Computed values

DLPNO-CCSD(T)/CBS//B3LYP-D4 plus ωB97M-V/SMD solvation predicts that the aqueous reaction between HF and the [SiF₃(BH₃)]⁻ anion yielding SiF₄ and [BH₄]⁻ (undissociated solutes at 1 mol L⁻¹ in pure water, no explicit solvent molecules) (remark: checked against only a few measurements; the continuum hydrates HF too weakly; continuum solvation is poor at so high a charge) has a Gibbs free energy of reaction at 25 °C of -68.9 kJ/mol.